Calculations on NbZr2RuN4 (space group #65) with PET-MAD-S 1.6 (machine-learned potential) yield a ΔHf of -1.10 eV/atom.
Calculations on Pt2MoSi3 (space group #26) (+3% uniaxial strain parallel to [100]) with DFT-PBEsol yield a density of states N(E) averaged over approximately EF ± 0.4 eV of 0.212 states/eV per atom, a strain energy of 9.167 meV per atom and a longitudinal stress in uniaxial tension (+) or compression (−) of 6.779 GPa.
Calculations on Pt9Fe2Mn (space group #123) with PET-OMat-S (machine-learned potential) yield a GH of 78.55 GPa, a modulus of elasticity (Hill average) of 208.2 GPa, an elastic modulus C11 of 268.2 GPa, an elastic modulus C12 of 164.0 GPa, an elastic modulus C13 of 163.1 GPa and an elastic modulus C33 of 267.6 GPa.
With DFT-PBEsol, we obtain for Al2PSb (space group #160) (P = 4 GPa) (remark: doubtful: the gap is so narrow that the bands may be inverted) a reciprocal of the direction-averaged inverse hole effective mass of 0.233 m_e.
With MACE-MPA-0 (machine-learned potential), we obtain for orthorhombic germanium monoselenide (remark: doubtful: it includes the strain energy of another functional's geometry) an energy relative to the rock-salt phase of -13.78 meV per atom.
Calculations on Mo4S3Te5 (space group #8) (-3.6% uniaxial strain parallel to [010]) with optB88-vdW yield a theoretical Eg of 0.42 eV.
Calculations on ZrFe2O4 (space group #227) (constrained to the Fe2TiO4 lattice) with DFT-PBE yield a magnetic moment of 1.14 μ_B/atom.
With DFT-PBE, we obtain for cadmium pyrovanadate (space group #227) (constrained to the Cd2Ta2O7 lattice) a me* of 0.76 m_e.
Calculations on CrNbS4 (space group P-6m2) with rVV10 (remark: doubtful) yield a density of states N(E) averaged over approximately EF ± 0.2 eV of 0.500 states/eV per atom, a GH of 26.07 GPa, a modulus of elasticity (Hill average) of 67.26 GPa, an elastic modulus C11 of 173.2 GPa, an elastic modulus C12 of 57.36 GPa and an elastic modulus C13 of 12.01 GPa.
Calculations on MoSTe (space group #160) with revTPSS (remark: doubtful: it includes the strain energy of another functional's geometry) yield a ΔHf of -0.39 eV/atom.
Calculations on Cr3CBi (space group #63) with DFT-PBE yield an average volume per atom of 14.4 Å³ per atom.
Calculations on a 2D slab of Ti4S4Te3Se with DFT (LDA) yield a work function Φ of 5.00 eV.
With DFT (r2SCAN), we obtain for AgCuCrO3 (space group Pnna) a maximum atom-resolved spin moment of 2.820 μB.
Calculations on NaCsI2 (space group #164) with MACE-MPA-0 (machine-learned potential) (remark: without LO-TO splitting) yield an ω_max(Γ) of 131 1/cm.
With PBE0@PBE, we obtain for alpha-boron (space group #166) ([1-100]–[0001] shear strain: +2.4%) a theoretical direct band gap of 2.933 eV. Experiment gives B (amorphous) a smallest direct gap of 1.38 eV (film, from spectral dependence of imaginary permittivity, optical constants).
Calculations on LiCdF3 (space group Pm-3m) with LDA (VWN) (remark: doubtful) yield a reciprocal of the direction-averaged inverse hole effective mass of 1.005 m_e.
Calculations on AlGa2InO6 (space group #146) with DFT-PBE yield a lattice parameter a of 5.132 Å, a lattice constant c of 13.82 Å, a mass density of 5.961 g/cm^3 and an average nearest-neighbor distance of 1.956 Å.
Calculations on La3AgGeS7 (space group P63) (+2% biaxial strain in the (0001) plane, other dimensions held) with HSE06@PBE yield a theoretical Eg of 3.48 eV. In experiments on unstrained La3AgGeS7 (hexagonal, P63), the band gap is 2.5 eV.
With DFT-PBEsol, we obtain for LaSi2NbO8 (space group #119) (biaxially strained by +1.6% in the (100) plane) a lattice constant c of 6.082 Å, a mass density of 4.770 g/cm^3, an average nearest-neighbor distance of 1.750 Å, a min. Si–1NN distance of 1.645 Å, a distance from Si to its farthest first-shell neighbor of 1.674 Å and a lattice strain perpendicular to the (100) planes of -0.815 %.
Calculations on TiHfPb2O6 (space group #44) with DFT-PBE (remark: doubtful: it includes the strain energy of another functional's geometry) yield a ΔHf of -2.38 eV/atom.
With DFT-PBE, we obtain for NiCoIrMo (space group #47) ([100]–[001] shear strain: +4.5%) a density of states N(E) averaged over approximately EF ± 0.2 eV of 1.090 states/eV per atom and an average band velocity magnitude at EF of 2.451 10⁵ m/s.
With PET-OMat-S (machine-learned potential), we obtain for SnSi3 (space group #115) (constrained to the GeSi3 lattice) (remark: without LO-TO splitting) an ω_max(Γ) of 523 1/cm.
With DFT-PBE, we obtain for cobalt(II) orthosilicate (space group #227) (biaxially strained by +1.5% in the (001) plane) a theoretical Eg of 0.00 eV.
Calculations on TiWS3Se (space group #156) (P = 1.5 GPa) with DFT-PBEsol yield a density of states N(E) averaged over approximately EF ± 0.2 eV of 0.276 states/eV per atom.